First-principles data

DFT (r2SCAN) run on ScGaAl2N4 (space group P3m1, No. 156) finished: hole mass (harmonic mean over directions) = 0.841 m_e
mBJ run on MgCd2Zn3Se6 (space group P3m1, No. 156) finished: hole mass (harmonic mean over directions) = 0.593 m_e